Calculated properties

r2SCAN+U+rVV10 gives Cu$_{2}$Ge$_{3}$O$_{8}$(31$\bar{1}$) in C2/m an E$_{surf}$ of 1.0 J m-2.
r2SCAN+rVV10 predicts that AgS in Pbca has a crystal density of 5.89 g/cm^3, a decomposition energy ΔE$_{d}$ (compound minus competing phases) of 54 meV per atom and an E$_{coh}$ per atom of 3.17 eV/atom.
DFT-r2SCAN predicts that a neutral N vacancy defect in TaWN$_{2}$ in P$\bar{6}$m2 (in the nitrogen-rich limit) has a formation energy E$_{f}$ of 1.4 eV.
DFT-r2SCAN predicts that Hf5Rh2B12 in R-3m has a mean atomic volume of 10 Å³ per atom.
r2SCAN+U predicts that WMoO$_{6}$(10$\bar{2}$) in P2$_{1}$ has an E$_{surf}$ of 0.4 J m-2.
G0W0@r2SCAN gives HfTiO$_{4}$ (hafnium titanate) in P$\bar{1}$ a calculated E$_{g}$,dir − E$_{g}$ (G0W0, no excitonic effects) of 0.12 eV.
DFT-r2SCAN gives Au$_{2}$AlO$_{2}$(01$\bar{1}$2) in R$\bar{3}$m a vacuum work function of 5.6 eV.
r2SCAN+rVV10 gives PbF$_{3}$(11$\bar{2}$) in P2/c a depth of the valence band maximum below the vacuum level in semilocal DFT of 8.63 eV and an E$_{vac}$ − E$_{CBM}$ (semilocal DFT) of 6.11 eV.
DFT-r2SCAN predicts that Ti$_{3}$AlSi$_{5}$(113) in Cmcm has an E$_{surf}$ of 1.8 J m-2.
DFT-r2SCAN gives Au$_{4}$Ti$_{3}$O$_{8}$(01$\bar{1}$2) in R$\bar{3}$m an E$_{surf}$ of 0.6 J m-2.
DFT-r2SCAN predicts that Co2Si-type distrontium germanide has a bulk modulus of 30 GPa.
r2SCANh predicts that RaCa7W7MoO32 in C2 has a mean atomic volume of 14 Å³ per atom.
DFT-r2SCAN predicts that MnFe$_{4}$Co$_{2}$Al in Pmma has a mean atomic volume of 12 Å³ per atom.
r2SCAN+rVV10 gives In2BiTe in R-3m a bulk modulus of 51 GPa.
r2SCAN+U+rVV10 predicts that the (001) surface of VWO5 in P4/n has an E$_{surf}$ of 0.4 J m-2.
DFT-r2SCAN gives NaAg$_{2}$O$_{4}$ in I4$_{1}$/a an E$_{f}$ of -0.3 eV/atom.
r2SCAN+rVV10 gives La$_{5}$Cu$_{3}$GaSi$_{4}$BrF in R3m a bulk modulus of 75 GPa.
r2SCAN+rVV10 predicts that CsTh2P3 in P-3m1 has a calculated band gap E$_{g}$ of 1.1 eV.
r2SCAN+rVV10 gives MgZnSi$_{2}$As$_{4}$ in I$\bar{4}$ a magnetic moment per atom of 0.0 μB per atom.
DFT-r2SCAN gives Bi2O3 in Pbcn (temperature: 300) a lattice contribution to the c-axis thermal conductivity at 300 K from Boltzmann transport theory at the r2SCAN level of 2.98 W/(m K).
r2SCAN+rVV10 gives the (010) surface of AgMoO2(AsO4) in Pna21 a depth of the valence band maximum below the vacuum level in semilocal DFT of 7.72 eV and an E$_{vac}$ − E$_{CBM}$ (semilocal DFT) of 5.65 eV.
DFT-r2SCAN gives ScTaO$_{4}$ (scandium orthotantalate) in P$\bar{4}$2$_{1}$m a mean atomic volume of 12 Å³ per atom.
r2SCAN+rVV10 gives Cd$_{14}$SnTe$_{16}$ in I$\bar{4}$2m a mean atomic volume of 35 Å³ per atom.
DFT-r2SCAN predicts that Cu$_{16}$O$_{7}$N in I$\bar{4}$3m has a magnetic moment per atom of 0.0 μB per atom.
r2SCAN+rVV10 predicts that AgCd$_{2}$InS$_{4}$ in Cmmm has a crystal density of 6.03 g/cm^3, a decomposition energy ΔE$_{d}$ (compound minus competing phases) of 26 meV per atom and an E$_{coh}$ per atom of 3.25 eV/atom.
r2SCAN+rVV10 gives RaTiO$_{3}$(11$\bar{2}$6) in P6$_{3}$/mmc an E$_{surf}$ of 1.2 J m-2.
r2SCAN+rVV10 predicts that the (001) surface of Rb2ZnCl4 in Pnma has an ionization energy of 6.4 eV.
DFT-r2SCAN gives Ca$_{3}$Y$_{7}$Ge$_{6}$ in P312 a calculated band gap E$_{g}$ of 0.0 eV.
r2SCAN, against HSE06's band edges gives silicon-site boron (BSi) in SrGeSi5N8 in Cm a donor energy level below the bottom of the conduction band of 3.48 eV, an acceptor ionization energy ΔE$_{A}$ from the valence band edge of 1.54 eV and a depth of the defect's deepest level from the nearer band edge of 1.54 eV.
DFT-r2SCAN gives Al$_{3}$O$_{4}$(OH) in P1 an ion-clamped dielectric constant (r²SCAN) of 2.96.
DFT-HSE06 predicts that NaSnI3 in Pnma has a mean atomic volume of 40 Å³ per atom.
DFT-r2SCAN predicts that LiCu$_{3}$ZnSi$_{2}$S$_{7}$(021) in Cc (remark: may be polar) has an E$_{surf}$ of 0.5 J m-2.